First-principles data

Crystal, Symmetry, System, Functional, Remark, Mean O–Si distance (defect O to 3 Si neighbours) [Å]
4H-SiC, P63mc, "S on C's site next to interstitial O, 4H polytype, charge 0, Cs symmetry", PBEsol at r2SCAN's lattice, the structure may be metastable in r2SCAN, 1.754